* H/Si(100)-(2×1) at 1 ML coverage (one H on each dimerized Si), band of the rock of CH3 bonded to N (mixed with the rock of CH3 bonded to C; the higher in wavenumber of 2 such; 2 modes per cell) at the reacting site after the step Si-H* + Hf(NEtMe)4 → Si-Hf(NEtMe)3* + HNEtMe, computational cell 1.2 nm² in area: PBEsol (remark: not checked against measurements; the product may have lower forms; rough, from few k-points) per-cell infrared absorption intensity summed over x and y in the surface plane 110 km/mol
* gas-phase dissociation TeCl(OEt)⁺ → TeCl + OEt⁺ (rearranged): ωB97M-V//ωB97X-D3(BJ) (remark: not checked against measurements) dissociation energy at 0 K 0.18 eV
* β-Si3N4 (P63/m), interstitial H, charge 0, spin 1/2, about C3h symmetry, nucleus: N with 3 Si at 1.74 Å, 2.44 Å from the atom with the most spin, mean of 3 alike: HSE06 (remark: this charge is never the stable one) principal component of A(¹⁴N) with the smallest absolute value 2.34 MHz, intermediate-magnitude principal value of the ¹⁴N hyperfine tensor 2.36 MHz, largest-magnitude principal value of the ¹⁴N hyperfine tensor 10.3 MHz, core contribution to A_iso(¹⁴N) -2.41 MHz
* SiO2 (amorphous, 4.1 surface OH per nm²), surface O atom (bonded to Si, and to Hf of the adsorbate; 0.5 Å below the adsorbate-free surface's top heavy atom) beside the adsorbed product of the step (O)2HfCl2* + H2O → (O)2HfCl(OH)* + HCl (earlier: HfCl4 binds at O-H and loses Cl as HCl, then the grafted group loses Cl as HCl to another O-H), areal coverage of 0.69 per square nanometer: HSE06 ΔSCF on r2SCAN+rVV10 geometries (remark: its lab check passed, but had no case like this; one small patch, and a learned potential made the glass; the surface is metastable, as it has a lower form; the product may have lower forms) O 1s binding energy (referenced to the vacuum level of the adsorbate-free surface, calibrated to one measured line) 537.03 eV, ΔBE(O 1s) vs. the substrate peak -1.14 eV
* low-density a-InGaZnO4 model with ρ = 4.75 g·cm⁻³, Zn atom (bonded to 4 O at 1.91 to 2.07 Å), melt-quench model no. 1, without defects: r2SCAN with semicore states (remark: such values missed their lab check; a learned potential made the glass) nuclear quadrupole coupling constant C_Q of ⁶⁷Zn -12.7 MHz
* the reaction 3 MoO2Cl2(g) → Mo(s) + 2 MoOCl3(g) + 2 O2(g): RPBE//rev-vdW-DF2 (remark: this method missed its lab check, putting depositions too far uphill) reaction energy from total electronic energies 10.39 eV, ΔG at 200 °C with each gas at 1 bar 9.43 eV, ΔG at 300 °C with each gas at 1 bar 9.24 eV, ΔG at 400 °C with each gas at 1 bar 9.05 eV
* clean Si(001)-(2×1) with one Sn atom in the nearest equivalent top-layer site not bonded to the reaction site, reaction Si2H6(g) → Si2H5* + H* (dissociative adsorption) at the two atoms of one dimer (bare Si and bare Si), slab model with a 2.36 nm² lateral cell: r2SCAN+rVV10 Si-Si bond length of the newly formed bond in the product 2.34 Å, interatomic distance of the newly created H-Si bond in the reaction product 1.49 Å
* gaseous SbH(NHMe)2, name: hydridobis(methylamido)antimony: ωB97X-D3(BJ) Hirshfeld partial charge on antimony 0.36 e, Hirshfeld charge of the monatomic H ligand on the Sb center -0.06 e, Hirshfeld charge on each methylamido ligand -0.15 e
* cubic AsB, Ni_B, q = -1, S = 2/2, without phonon–carrier scattering, n_def = 1×10²⁰ cm⁻³: HSE06 (partly with r2SCAN force constants) + T-matrix and Boltzmann transport (remark: the same calculation in r2SCAN missed its lab check on dopants that give free carriers; leaves out scattering by the defect's spin or reorientation; from a small supercell, whose images affect the defect strongly; rough, as an atom is too loosely held to be harmonic) average defect scattering rate of 1.5 THz phonons from mass contrast alone 0.097 ns⁻¹, average defect scattering rate of 2 THz phonons from mass contrast alone 0.34 ns⁻¹, average defect scattering rate of 3 THz phonons from mass contrast alone 2.7 ns⁻¹, average defect scattering rate of 4 THz phonons from mass contrast alone 19 ns⁻¹, average defect scattering rate of 6 THz phonons from mass contrast alone 19 ns⁻¹, average defect scattering rate of 8 THz phonons from mass contrast alone 8.4 ns⁻¹
* theta-Al2O3 (100) slab model (space group C2/m, 6 cation layers, no substrate), Miller indices referred to a 11.8 × 2.9 × 5.6 Å cell, 2×1 surface cell, 1 H2O adsorbed per 33 Å² cell on each surface: r2SCAN+rVV10 (remark: not checked against measurements) energy with respect to the bulk α phase (corundum, R-3c) and gas-phase H2O at 0 K 179.0 meV per cation, energy of the crystal that it was cut from relative to the bulk α (corundum, R-3c) phase 76.9 meV per cation
* P on Si sites at the (211) twin boundary in C11b WSi2, substitutional at a Si site 2.0 Å from the GB plane, one solute per 0.85 nm²: r2SCAN (remark: not checked against measurements) bulk-to-segregation-site energy difference for the solute, substitutional in bulk WSi2 as reference (negative = exothermic segregation) -0.09 eV
* gaseous ZrCl2(NCO), name: dichloro(isocyanato)zirconium: ωB97M-V//ωB97X-D3(BJ) (remark: not checked against measurements; a ground state's spin is unsure; spin-contaminated) adiabatic electron affinity 1.45 eV
* RuAl (Pm-3m), step along [010] on the Al-ended (100) surface, unreconstructed, one layer high, from the vicinal (301) surface with terraces 8.9 Å wide, second lowest-energy edge termination in PBEsol at midway chemical potentials, whose least coordinated atom is Al with 8 neighbours, with 0.5 fewer Al atoms per period than the crystal and its terraces would have: LDA on rescaled PBEsol geometries (remark: the same calculation in r2SCAN+rVV10 missed its lab check) step-edge formation energy per repeat (Δμ at the centre of the window between the elemental limits) 1200 meV, ledge energy per unit length at the centre of the chemical potential window set by the pure elements 405.2 meV/Å, ruthenium-rich step-edge formation energy per repeat (μ_Ru at its pure-element value) 886 meV, aluminum-rich step-edge formation energy per repeat (μ_Al at its pure-element value) 1514 meV
* intermediate in the gas-phase formation of WClF5 and Al(CH3)2F from WF6 and Al(CH3)2Cl via ligand exchange, on the singlet surface, new bonds made with the old ones still present: ωB97X-D3(BJ) W-F bond length (bond that breaks during the reaction) 2.08 Å, MBO of the W–F bond that breaks in the reaction 0.48, Al-Cl bond length (bond that breaks during the reaction) 2.30 Å, MBO of the Al–Cl bond that breaks in the reaction 0.58, W–Cl distance (bond formed in the reaction) 2.56 Å, W–Cl Mayer BO (bond made in the reaction) 0.62
* ordered Ge0.25Si0.75 (#115), Ir_Ge, ordered alloy: r2SCAN with HSE06 band edges (remark: a charge may not be stable; this method missed its lab check) lowest stable net charge -1 e
* gaseous GaMe(CF3), name: methyl(trifluoromethyl)gallium: r2SCAN-D4//ωB97X-D3(BJ) (remark: not checked against measurements) vertical ionization energy 8.15 eV, AIE 7.05 eV, EA_vert 1.21 eV, adiabatic electron affinity 1.75 eV, vertical detachment energy of the anion 2.12 eV
* fcc Ir(100) with one surface Ir vacancy per cell, periodic surface cell of 118 Å²: r2SCAN + Boltzmann transport (remark: this method missed its lab check) 1 - p (0 for a specular surface) 0.529, (ρ − ρ_bulk)·d per surface of a thick film 3.92 μΩ cm nm, σ_diff per defect 31.0 Å², Δ(ρt) relative to the clean surface, per defect per nm² 2.30 μΩ cm nm
* Si4O5N2 on Si(001), Si dangling bond (backed by three Si, a model of the Pb1 centre) near the interface, 1.0 Å into the Si from interface 2, total charge 0, reaction: Si-H + H′2 → Si-H′ + HH′: HSE06 (remark: one path at one site in one model; this method missed its lab check) initial-state energy relative to the isolated neutral passivated site and gas-phase H2 0.50 eV, relative energy of the transition structure (zero: neutral passivated defect alone + gaseous H2) 3.79 eV, FS energy vs. lone neutral passivated center and H2(g) 0.50 eV
* reaction 2 Ru(dmbd)(CO)3(g) + 3 SiH3CH3(g) → Ru2Si3(s) + 15/2 C2H2(g) + 6 CO(g) + 23/2 H2(g), dmbd: 2,3-dimethylbutadiene: ωB97M-V with measured sublimation enthalpies and rev-vdW-DF2's formation energy of the solid (remark: this method missed its lab check) enthalpy change of the reaction at 298 K 18.76 eV
* amorphous Si4O5N2, reaction Si-N + HF → Si-F + H-N of one molecule with one Si-N bond, at one 1.73 Å bond picked as typical, with the attacked Si bonded to 2 O and 2 N, and the leaving N to 3 Si at angles of 107° and 129° to the bond: transition-state theory on r2SCAN+rVV10 (remark: not checked against measurements; a learned potential made the glass; the attacked bond doesn't fully break; no tunnelling or back reaction) log10 of the pre-exponential factor in s⁻¹ at 900 °C, including the zero-point contribution 12.3
* KCu2Se2 (potassium copper selenide) (#139), cell and coordinates from the r²SCAN meta-GGA: r2SCAN+SOC + Boltzmann transport with a constant mean free path (remark: the same calculation in r2SCAN missed its lab check; so anisotropic that a polycrystal's value can lie far from the mean) Hall carrier density at 295 K from the absolute value of the average Hall coefficient 1.29 ×10²² cm⁻³, Hall mobility μ_H at 295 K per nanometer of mean free path 1.95 cm² V⁻¹ s⁻¹
* clean Ru(0001) surface, tetrakis(dimethylamido)hafnium adsorbed on a full inhibitor layer of methoxytrimethylsilane (bound by SiMe3(OMe) → SiC4H11O* + ½ H2; 2.5 per nm²), less one molecule per cell,, 1.57 nm² of surface per supercell: transition-state theory on rev-vdW-DF2//r2SCAN+rVV10 (remark: not checked against measurements; with estimated vibrations) 150 °C rate constant for desorption as the intact molecule, as log10(k/s⁻¹) 11.5
* CH3CHCH(a) → CH3CHC(a) + H(a) on the Al-terminated (110) face of Al3Ti: r2SCAN+rVV10//rev-vdW-DF2 (remark: not checked against measurements) reaction energy for separately adsorbed reactants and products 0.13 eV
* gas-phase reaction NbH(NMe2)4 → Nb(NMe2)3 + HNMe2: r2SCAN-D4//PBE0-D3(BJ) (remark: not checked against measurements) enthalpy change of the reaction at 298 K 171.2 kJ/mol